First-principles data

Formula, Symmetry, Method, Result
Ca2NbN3, "C2/c, no. 15", r²SCAN, hole effective mass at 20° from the c axis 0.30 m_e; hole effective mass along [010] 1.3 m_e; m_h at 20° to the (100) plane normal 1.7 m_e
Cs2GeTe3O12, R-3m, r²SCAN shifted to the HSE06 gap, "calculated blueshift of the absorption onset from the bandgap 0.87 eV; lowest photon energy with direct absorption coefficient α_dir ≥ 10 μm⁻¹ 4.42 eV; direct-transition absorption coefficient α(589 nm) 0.00 per μm; ideal solar cell efficiency η (thickness L = 0.5 μm, direct absorption) 2.0 %"
La6CoIr2Au, "R3, no. 146", r²SCAN, bare Drude plasma energy 2.00 eV; energy of the lowest plasmon mode 11.08 eV; plasmonic figure of merit −ε′/ε″ at 633 nm 0.09; α_s (opaque sample) 45 %; daylight transmittance of a 10 nm film 29 %; width of the photon-energy range with hyperbolic dispersion 0.00 eV
V2Se3, "P1, no. 1", r²SCAN shifted to the HSE06 gap, refractive index n at 13° from [010] (λ = 589 nm) 2.81; n(589 nm) at 10° from c 2.90; refractive index at 589 nm for light polarized at 41° to a 3.37